Calculated properties

compound, case, method, remark, ΔE_ads for the molecularly adsorbed state (negative = stable) [eV]
amorphous SiO2 with 4.1 OH per nm², "MoF6 adsorbed on a full inhibitor layer of (dimethylamino)trimethylsilane (bound by SiMe3(NMe2) + H* → SiC3H9* + C2H7N; 2.8 per nm²), 1.45 nm² cell", rev-vdW-DF2//r2SCAN+rVV10, not checked against measurements; one patch of a glass that a learned potential made; the slab has a lower form, -0.27